Computed values

Calculations on the band of the O-H stretch of weakly hydrogen-bonded OH bonded to Si (2 modes per cell) at the reacting site after the step O-H* + SiMe3(NMe2) → O-SiMe3* + HNMe2 on α-cristobalite SiO2(101) with 4.9 single silanols per nm² (1.6 nm² cell) with r2SCAN+rVV10 (remark: the product may have lower forms) yield a mean length of the bonds involved in the stretch of 0.963 Å, a longitudinal Cartesian force constant between the bonded atoms of 49.0 eV/Å² and a d(H···C/O) of 2.54 Å.
With HSE, we obtain for the C–Sn complex (C_As–Sn_Ga) in ZB AsGa (in its lowest form at each charge) a hydrostatic strain-induced shift in formation energy for charge state q = 0 at ΔV/V = -1.5% of -121 meV, a hydrostatic strain-induced shift in formation energy for charge state q = 0 at ΔV/V = +1.5% of 116 meV, a change in defect formation energy at -2% biaxial strain in the (001) plane, most favorable orientation, charge state 0 of -188 meV, a change in defect formation energy at +2% biaxial strain in the (001) plane, most favorable orientation, charge state 0 of 176 meV, a formation enthalpy change of the defect in charge state 0 with uniaxial loading along [110] to -1% strain, preferred orientation of -48 meV and a formation enthalpy change of the defect in charge state 0 with uniaxial loading along [110] to +1% strain, preferred orientation of 41 meV.
Calculations on the reaction Sr-O + H2 → Sr-H + H-O of one molecule with one Sr-O bond in amorphous phase of SrTiO3 (at one 2.36 Å bond picked as typical, with the attacked Sr bonded to 8 O, and the leaving O to 1 Ti and 3 Sr at angles of 102°, 110° and 118° to the bond) with r2SCAN+rVV10 (remark: a learned potential made the glass) yield a ZPE correction to the energy of the unreacted molecule next to the bond (relative to the free gas and bare glass) of 0.13 eV.
Calculations on an interstitial O2 molecule in amorphous In-Ga oxide (In:Ga = 1:5) (at a site beside a void where it rests at charge 0 as a triplet O2 molecule, with O bonded to In at 2.55 Å, and O bonded to no metal) with r²SCAN (remark: a learned potential made the glass; not checked against measurements, and a related check on crystals missed; one site in one model; includes a lasting rearrangement of the glass) yield a (0/2-) level's depth below the conduction band minimum of 0.73 eV and a (0/-) level's depth below the conduction band minimum of 0.97 eV.
With PBEsol on HSE06 geometries, we obtain for Al on Hf's site next to Sn on Hf's site in monoclinic HfO2 (P21/c) (charge 0, spin 1/2, about C1 symmetry, nucleus: O with 3 Hf at 2.03 to 2.16 Å, 2.92 Å from the atom with the most spin) (remark: a lower, rearranged state exists) a ¹⁷O isotropic hyperfine coupling constant of -3.01 MHz, a ¹⁷O anisotropic hfi parameter (A∥ − a)/2 of -7.00 MHz, an e²qQ/h for ¹⁷O of -0.98 MHz and a site spin magnetisation (Voronoi-cell integration) of 0.044 electrons.
Calculations on one B atom on free-standing monolayer h-BN with a six-atom hole (one ring) (where it lands) with HSE06-D3(BJ) on r2SCAN+rVV10 geometries yield a net spin moment of 1 Bohr magnetons and a calculated band gap at Γ for a periodic sheet of 66 atoms of 2.32 eV.
Calculations on the N–Ti complex (N_O–Ti_Zr) in monoclinic O2Zr (charge +2, spin 1/2, on the O site with 3 Zr at a mean 2.09 Å, about C1 symmetry, nucleus: Zr with 7 O at 2.02 to 2.29 Å, 3.07 Å from the atom with the most spin) with r2SCAN on HSE06 geometries yield a site spin magnetisation (Voronoi-cell integration) of 0.013 electrons.
Calculations on Al-site As in wurtzite AlN (net spin 1 μB at charge -3 and 0 μB at charge -4) with HSE (remark: one charge is never the lowest (negative U); an unsure charge correction; such energies were too low in their lab check) yield an E_abs for electron photoemission to the conduction band from q = -4 (vertical) of 0.93 eV and a classical (Franck-Condon) emission energy for radiative hole capture at charge -4 of 4.66 eV.
Calculations on [CeF3(OH)(H2O)3](aq) (pentagonal bipyramidal, singlet) with ωB97M-V/SMD//B3LYP-D4 with no outer waters yield a highest occupied orbital eigenvalue εH of -11.078 eV, a LUMO energy (may be a diffuse state) of -0.812 eV, a ΔG_solv (implicit solvent) of -190.4 kJ mol⁻¹ and an electric dipole moment (μ) of 9.46 D.
Calculations on interstitial Ru in 4H-CSi (P63mc) (4H polytype, charge -1, spin 1/2, about C1 symmetry, nucleus: C with 3 Si at 1.76 to 1.95 Å and 1 Ru at 2.00 Å, 2.0 Å from the atom with the most spin) with HSE yield a ¹³C hyperfine tensor eigenvalue with the smallest absolute value of 5.60 MHz, a ¹³C hyperfine tensor eigenvalue with the second-largest absolute value of 5.78 MHz, a principal ¹³C hyperfine coupling constant of largest magnitude of 88.5 MHz and a core contribution to A_iso(¹³C) of -31.9 MHz.
Calculations on N on O's site near the interface of amorphous HfO2 on amorphous InGaZn4O7 (4.0 Å into the amorphous InGaZn4O7 from interface 2, at a site bonded to 1 Ga + 2 Zn) with HSE (remark: one site in one model; a metastable level; the glass itself may hold the carrier; this method missed its lab check) yield an ε(+1/0) − E_VBM, a-InGaZn4O7 of 1.86 eV, an EC − Et (+1/0, a-InGaZn4O7) of 0.61 eV, an ε(+1/0) − E_VBM, a-HfO2 of 1.89 eV and an EC − Et (+1/0, a-HfO2) of 3.66 eV.
Calculations on the gas-phase abstraction Ru(cod)(CO)3 + O → Ru(cyclo[CH2CH2CHCHCH2CHCHCH])(CO)3 + OH (cod: 1,5-cyclooctadiene) with PW6B95-D3(BJ)//ωB97X-D3(BJ) (remark: the same calculation in ωB97M-V missed its lab check on activation energies; the saddle lies below the separated products) yield an enthalpy barrier at 298 K with respect to the free reactants on the triplet potential energy surface of -106.0 kJ mol⁻¹.
Calculations on the gas-phase conversion of MoO2F2 to MoO2(SiCl3)F via silylation by Si2Cl6 with release of SiCl3F with ωB97X-D3(BJ) yield a newly formed Si–F bond distance in product 2 of 1.58 Å, a BO_Mayer(Si–F) of the new bond in product 2 of 1.18 and a q(Si) (Hirshfeld, second product) of 0.42 e.
Calculations on (CH3)2NNH2* → CH3N(CH2)NH2* + H* on Ru(0001) precovered with 9.8 CO/nm² (1.02 nm² cell) with harmonic transition-state theory on rev-vdW-DF2 (remark: this method missed its lab check on clean surfaces' barriers; the layer rearranges into a higher form than its reference, and a lower one may exist; any barrier to entering the layer is left out; may be too fast, as any rise to the separated fragments isn't counted) yield a base-10 logarithm of the reaction probability per incident gas molecule at 300 °C, if not blocked by the layer of 0.0.
Calculations on the MoF5* → MoF4* + F* step on Si-terminated Mo3Si(110) at a N(CH3)2 precoverage of 3.0 nm⁻² (1.35 nm² cell) with rev-vdW-DF2 (remark: this method missed its lab check on clean surfaces' barriers; the layer rearranges into a higher form than its reference, and a lower one may exist) yield an activation energy from the adsorbed reactant of 0.25 eV, a transition-state energy referenced to the vapor-phase reactant of -2.28 eV and a ΔETS relative to the clean surface (gas-phase reference for both) of 0.41 eV.
With HSE, we obtain for the vacancy–H complex (V_Si–H_i) in β-N4Si3 (P63/m) (net spin 1 μB at charge 0 and 0 μB at charge -1) (remark: such values missed their lab check) an effective mode energy in charge state 0, one-dimensional 0/-1 configuration coordinate of 69 meV, a ΔE_rel at q = -1, initial geometry q = 0 of 0.91 eV, an electron–phonon coupling strength (Huang–Rhys factor) in charge state -1, from the geometry of charge state 0 of 11, an effective mode energy in charge state -1, one-dimensional 0/-1 configuration coordinate of 77 meV and a spectral width of the emission at T = 0 K (e⁻ capture, initial q = 0) of 0.67 eV.
With DD-PBE0 on HSE06 geometries, we obtain for interstitial N in GaInO4Zn (P2/m) (Ga and Zn ordered in rows, charge 0, spin 1/2, about Cs symmetry, nucleus: O with 1 Zn at 1.99 Å and 3 In at 2.13 to 2.18 Å, 3.84 Å from the atom with the most spin, mean of 2 alike) a ¹⁷O isotropic hyperfine coupling constant of -4.08 MHz, a ¹⁷O anisotropic hfi parameter (A∥ − a)/2 of -1.38 MHz, an e²qQ/h for ¹⁷O of 0.99 MHz and a site spin magnetisation (Voronoi-cell integration) of 0.007 electrons.
Calculations on an In atom (bonded to 5 O; 2.62 Å from the defect) at interstitial H (charge +1; as a hydroxyl; nearest metals In at 2.6 Å, Ga at 2.6 Å, In at 2.7 Å, In at 2.8 Å and In at 3.5 Å) in indium gallium oxide (amorphous, 2 In per 1 Ga) with r²SCAN (remark: such values missed their lab check, which had only other elements; a learned potential made the glass) yield a C_Q (e²qQ/h) of ¹¹⁵In of 305 MHz and an asymmetry ηQ of the quadrupole coupling tensor of 0.52.
With DD-RSH-CAM, we obtain for Zr-site Be in ordered Hf0.5Zr0.5O2 (Cmmm) a shortest Be–O bond length, q = +3 of 1.55 Å, an off-center displacement of Be (charge state +3) of 1.35 Å, a shortest Be–O bond length, q = +2 of 1.60 Å, an off-center displacement of Be (charge state +2) of 0.93 Å, a shortest Be–O bond length, q = -2 of 1.58 Å and an off-center displacement of Be (charge state -2) of 1.09 Å.
Calculations on an O atom (bonded to 3 In and 1 Zn; 3.12 Å from the defect) at an O vacancy holding two H (charge +2; as one H on metal and a hydroxyl; the missing O was bonded to 3 In and 1 Zn; nearest metals Zn at 1.8 Å, In at 2.2 Å, In at 2.3 Å, In at 2.8 Å and In at 3.0 Å) in indium zinc oxide (amorphous, 1 In per 1 Zn) with r²SCAN (remark: such values missed their lab check; a learned potential made the glass) yield a ¹⁷O C_Q of -3.16 MHz and an asymmetry ηQ of the quadrupole coupling tensor of 0.26.
With rev-vdW-DF2, we obtain for MoO2(acac)2 adsorbed on Mo(321) precovered with 7.8 H per nm² (1.67 nm² cell, acac: acetylacetonate) a net atoms-in-molecules (AIM) charge of the adsorbate of -3.15 e, a change in surface work function after adsorption of -1.08 eV and a largest harmonic frequency of the adsorbed species of 3109 1/cm.
Calculations on the ligand transfer F* + AlH(CH3)2 → H* + AlF(CH3)2, which hands H to a top La atom (originally bonded to 9 F) on LaF3(0001) (1.33 nm² cell) with r2SCAN+rVV10 (remark: not checked against measurements; a ligand lies under the surface in that form) yield an E_rxn for the most stable form of the surface found, isolated reactants to isolated products of 0.35 eV.
With r²SCAN, we obtain for an O vacancy with added H near the interface of SiO2 on the polar faces of 4H-SiC (3.1 Å into the amorphous SiO2 from interface 1, the Si face, (0001), of 4H-SiC against SiO2) (remark: one site in one model; not checked against measurements) a binding energy (positive if bound) relative to interstitial H 4.1 Å into the amorphous SiO2 (Fermi level at the VBM of 4H-SiC) of 1.20 eV, a binding energy (positive if bound) relative to interstitial H 4.1 Å into the amorphous SiO2 (Fermi level at mid-gap of 4H-SiC) of 1.53 eV and a binding energy (positive if bound) relative to interstitial H 4.1 Å into the amorphous SiO2 (Fermi level at the CBM of 4H-SiC) of 0.69 eV.
With r2SCAN ΔSCF on r2SCAN+rVV10 geometries, we obtain for a Ti atom (bonded to 4 Cl, and to Ge of the surface) of intact adsorbed TiCl4 on bare Ge(100) in the p(2×2) buckled-dimer reconstruction (coverage 0.78 per nm²) (remark: not checked against measurements; less sure for a transition metal in a compound) a Ti 2p3/2 binding-energy shift excluding final-state relaxation, relative to Ti coordinated to 4 Cl in gaseous TiCl4 of -0.95 eV.
Calculations on thermal ALD of Ir on Ir(211) from Ir(C2H4)2(acac), then O2 (doses: 10 Pa for 2 s then 100 Pa for 10 s, with 5 s purges, acac: acetylacetonate) with a mean-field microkinetic model on r2SCAN+rVV10//rev-vdW-DF2 (worse than guessing on published processes) (remark: this model missed its lab check; every site acts as a step edge in the model; the model has no sink for the precursor's carbon, so any that stays limits growth; crowding rests on a rough rule) yield a lower limit of the ALD temperature window (scanned from 50 to 400 °C) of 225 °C.
Calculations on an H atom (neighbours Zn at 1.66 Å (which has 3 O), Zn at 1.69 Å (3 O); nearest O at 2.61 and 2.67 Å) at an O vacancy holding two H (charge +2; as one H on metal and a hydroxyl; the missing O was bonded to 4 Zn; nearest metals Zn at 1.9 Å, Zn at 2.0 Å, Zn at 2.2 Å, Zn at 2.4 Å and Zn at 2.7 Å) in indium zinc oxide (amorphous, 1 In per 5 Zn) with LAK on r2SCAN geometries (remark: such values missed their lab check, which had only other elements; a learned potential made the glass) yield a ²H C_Q of 0.058 MHz and an asymmetry ηQ of the quadrupole coupling tensor of 0.56.
Calculations on interstitial Ir in α-GaN (charge +2, spin 1/2, about Cs symmetry, nucleus: Ga with 4 N at 1.92 to 1.96 Å, 5.45 Å from the atom with the most spin) with r2SCAN on HSE06 geometries (remark: this charge is never the stable one; the isotropic part lacks core polarization; in a test radical the isotropic part was over 25% off the all-electron value) yield a Fermi contact term for ⁶⁹Ga of 5.34 MHz and a Ga-69 dipolar hyperfine constant A_dip (A∥ = A_iso + 2A_dip) of 2.44 MHz.
With PBEsol on r2SCAN geometries, we obtain for Cd diffusing by the vacancy mechanism in AlOs (Pm-3m) (on Os's site, paired with a vacancy of Os, rich limits set by the pure elements or spontaneous vacancies, ignoring other compounds) (remark: the same calculation in r2SCAN missed its lab check; an upper bound; diffusion in real samples may be far faster) a diffusion activation energy at the equilibrium vacancy concentration under Os-rich conditions of 4.27 eV and a diffusion activation energy at the equilibrium vacancy concentration under Al-rich conditions of 3.57 eV.
With HSE, we obtain for interstitial Co in BN (F-43m) (in the lowest form on its migration path) (remark: a rival form or path lies close; not checked against measurements) a principal value of the isotropic elastic dipole tensor, P, for q = +1 and EF = E_VBM (positive = expansive) of 34.9 eV.
Calculations on the first intermediate of Mo–O bond scission in MoO2(OH)-OMoO2OH (MoO3 cluster model) by aqueous HF2⁻ (4 further explicit waters, etchant at 1 mol/L, a path on which the metal first binds the new group; at this point: with the bond whole and a new group other than water on the metal) with ωB97M-V/SMD//B3LYP-D4 yield a Wiberg bond index (WBI) for the Mo-O bond to the departing group of 0.68, an IAO-derived charge of the molybdenum center of 1.92 e, an intrinsic atomic orbital (IAO) charge of the departing oxygen of -0.81 e and a Wiberg bond index of the newly formed Mo–F bond of 0.56.
With optB88-vdW on rev-vdW-DF2 geometries, we obtain for an ordered monolayer of the amine C4H11N (R-NH2 → RNH2*, R = butyl) on bare Cu(110) (5.58 molecules per nm², 1 per cell) (remark: not checked against measurements; a thicker slab binds a little more weakly) an energy change per molecule on reaction of the gas with the uncoated surface (negative if energy is released) of -1.14 eV.
With r2SCAN+rVV10, we obtain for the reaction AlCl3* → Al vacancy + AlCl3(g) at a top Al atom (originally bonded to 6 F) on 6-coordinate surface site on α-AlF3(01-12) (1.92 nm² cell) (remark: not checked against measurements; a state may be metastable) an E_des of the etch product of 3.85 eV.